DFT results

## MgO, complex formed by Al incorporated on the Mg sublattice and the Mg vacancy, in its lowest form at each charge
DD-r²SCAN results
remark: the supercell may bias an open shell's anisotropy; not checked against measurements
minimum principal component of the elastic dipole tensor, charge state +1, Fermi level at the valence band maximum (positive for expansion): -3.8 eV
intermediate principal component of the defect elastic dipole in charge state +1, Fermi energy at the valence-band maximum, positive for a defect that expands the host: -2.0 eV
largest principal value of the elastic dipole tensor in charge state +1 with the Fermi level at the VBM (positive for lattice expansion): 0.4 eV

## amorphous indium gallium zinc oxide with an atomic ratio of In:Ga:Zn = 2:1:2, O atom (bonded to 1 In and 3 Zn at 1.92 to 2.13 Å), defect-free, quenched sample 5
r2SCAN meta-GGA results
remark: such values missed their lab check; a learned potential made the glass
NQCC C_Q for ¹⁷O: -1.98 MHz
η_Q: 0.46

## ScCp3 adsorbed on Al/Sc-terminated Al3Sc(111) precovered with 2.5 (Cp) per nm², 2.03 nm² cell
rev-vdW-DF2 results
remark: the surface itself rearranges; an adsorbed state may be short-lived
nearest-neighbour C_ads–Sc_surf distance: 2.49 Å
longest scandium-carbon bond length in the adsorbate: 2.59 Å
length of the longest C-C bond within the adsorbed species: 1.45 Å

## amorphous indium gallium zinc oxide with an atomic ratio of In:Ga:Zn = 2:3:1, In atom (neighbours O at 2.13, 2.16, 2.18, 2.19, 2.26 and 2.26 Å; nearest metal Zn at 2.86 Å; 2.67 Å from the defect) at interstitial H (charge +1; as a hydroxyl; nearest metals Ga at 2.6 Å, Zn at 2.6 Å, In at 2.7 Å, In at 2.7 Å and In at 2.7 Å)
r2SCAN meta-GGA results
remark: not checked against measurements; a learned potential made the glass; the structure isn't a minimum in HSE06; includes a lasting rearrangement of the glass; without the cell's charged background, about 0.2 eV higher per unit of positive charge; with the core hole its sign may differ
initial-state In 1s binding energy relative to the average for indium in the defect-free film: 0.04 eV
In 1s BE shift (initial state only, same atom, defective minus pristine): -0.63 eV